DFT results

compound & symmetry & system & functional & result & observed \\
\hline
Sr₂YTcO₆ & P2₁/c & - & r2SCAN meta-GGA & magnetization 0.17 T & - \\
Cr₂GaC & R3̄m & - & r2SCAN meta-GGA & shear modulus G 86.3 GPa; tensile modulus 216 GPa; Poisson's ratio ν 0.25; D_calc 6.48 g/cm^3; incompressibility K 143 GPa; universal anisotropic index 0.16 & Cr2GaC (MAX 211): bulk modulus = 188 GPa (anvil cell compression); Cr2GaC (P63/mmc): density = 6.81 g/cm³ (theoretical density from lattice parameters) \\
RbGdSe₂ & P6₃/mmc & - & r²SCAN+rVV10 shifted to the HSE06 gap & real part of the refractive index at 589 nm with the electric field perpendicular to c 2.49; index of refraction along c at a wavelength of 589 nm 2.34 & - \\
Nb₃Mo(PO₄)₆ & R3 & - & r²SCAN+U shifted to the HSE06 gap & calculated absorption onset relative to the band gap 0.04 eV; lowest photon energy with direct absorption coefficient α_dir ≥ 10 μm⁻¹ 3.73 eV; absorption coefficient at 589 nm from direct transitions 5.4 per μm; limiting efficiency of a 0.5-micrometre-thick solar cell based on the direct absorption spectrum 18.4 % & - \\
CuF2 & C2/m & - & r²SCAN+U & calculated bandgap energy 2.99 eV & - \\
K₂OsCOBr₅ & Pnma & - & r²SCAN+rVV10 & separation of the two highest valence bands in the VBM spin channel 0.00 eV & - \\
ZrCo4Pd & F-43m & - & r2SCAN meta-GGA & Re εr at 633 nm wavelength -5.3; imaginary part of the dielectric function at 633 nm 22 & - \\
Mg4Zn3 & R-3 & - & r2SCAN meta-GGA & imaginary part of the interband dielectric function at 3 eV 6.3; imaginary part of the interband dielectric function at 5 eV 1.1 & - \\
AgBiCdF₆ & P6̄ & - & r2SCAN meta-GGA & mean Ag Bader volume 18.2 Å^3; mean Bi Bader volume 14.9 Å^3; mean Cd Bader volume 13.2 Å^3; mean F Bader volume 11.9 Å^3 & - \\
Sc2MoNi9 & P4/mmm & - & r2SCAN meta-GGA & Mo quadrupolar coupling magnitude 1.15 MHz; highest nuclear quadrupole resonance frequency of molybdenum 0.345 MHz & - \\
TlHg₆Se₄Br₅ & I4/m & - & r²SCAN+rVV10 & effective mass of electrons in the (001) plane 0.49 m_e; c-axis electron effective mass 0.27 m_e & - \\
BiCr2SbO8 & Cmmm & - & r²SCAN+U & hole effective mass along the a axis 5.2 m_e; hole mass parallel to the c-axis 6.7 m_e; hole effective mass along b 14 m_e & - \\
BaPtAs₂ & P2/m & - & r²SCAN+rVV10 & ρλ product along the least favorable axis 116 ×10⁻¹⁶ Ω m² & - \\
EuRuOsP₂ & I4̄m2 & osmium-189 Mössbauer spectra & r2SCAN meta-GGA & Os isomer shift relative to a ¹⁸⁹Ir source 0.56 mm/s & - \\
Rh₂TiSb & I4/mmm & - & r2SCAN meta-GGA & electron occupation of the 5p subshell per antimony atom 3.4; EF-referenced center of mass of the occupied Sb 5p partial DOS -5.01 eV & - \\
Sr₂CaPd₂ & Immm & - & r2SCAN meta-GGA & imaginary part of the interband dielectric function at 0.5 eV 33; imaginary part of the interband dielectric function at 0.75 eV 31; imaginary part of the interband dielectric function at 1 eV 25; imaginary part of the interband dielectric function at 1.25 eV 19; imaginary part of the interband dielectric function at 1.5 eV 18; imaginary part of the interband dielectric function at 2 eV 8.3 & - \\